At the r2SCAN meta-GGA level, Sn2Pb3Si3 (Cm) shows a cell volume per atom of 31.0 Å³/atom.
At the MACE-MPA-0 (machine-learned potential) level, PbHgSe2 (P4/mmm) (at 1.5 GPa) shows a cell volume per atom of 26.5 Å³/atom.